Simulation summary

According to RPBE on r2SCAN geometries, Y diffusion by exchange with a vacancy in VN in P-6m2 (on V's site, paired with a vacancy of V) (remark: not checked against measurements; a structure wasn't relaxed in its final electronic state) has a binding energy of the solute–vacancy pair (positive values mean binding) of 1.30 eV.
According to r2SCAN, Ir diffusion by exchange with a vacancy in W2C in P-31m (on W's site, paired with a vacancy of W) (remark: not checked against measurements) has a binding energy of the solute–vacancy pair (positive values mean binding) of 0.48 eV.
At the r2SCAN level, Na diffusion by exchange with a vacancy in IrAl in Pm-3m (on Al's site, paired with a vacancy of Al) (remark: not checked against measurements; the ideal crystal is unstable in this method; may not be converged with the cell's size) shows a binding energy of the solute–vacancy pair (positive values mean binding) of -0.34 eV.
At the optB86b-vdW on r2SCAN geometries level, Zn migration by the vacancy mechanism in Ti2CN in I41/amd (an ordered alloy, on Ti's site, paired with a vacancy of Ti) (remark: not checked against measurements) shows a binding energy of the solute–vacancy pair (positive values mean binding) of -0.07 eV.
At the PBEsol on r2SCAN geometries level, Re diffusion by exchange with a vacancy in Mo2C in Pbcn (on Mo's site, paired with a vacancy of Mo, axes a < c < b) (remark: not checked against measurements) shows a binding energy of the solute–vacancy pair (positive values mean binding) of 0.23 eV.
According to r2SCAN, Ag migration by the vacancy mechanism in RhSi in Pnma (on Rh's site, paired with a vacancy of Rh, axes b < a < c) (remark: not checked against measurements) has a binding energy of the solute–vacancy pair (positive values mean binding) of 0.36 eV.
According to PBEsol on r2SCAN geometries, Ag diffusion by exchange with a vacancy in MoC in P-6m2 (on Mo's site, paired with a vacancy of Mo) (remark: not checked against measurements) has a binding energy of the solute–vacancy pair (positive values mean binding) of 0.93 eV.
At the RPBE on r2SCAN geometries level, In migration by the vacancy mechanism in TiTaN2 in I41/amd (an ordered alloy, on N's site, paired with a vacancy of N) (remark: not checked against measurements) shows a binding energy of the solute–vacancy pair (positive values mean binding) of 0.74 eV.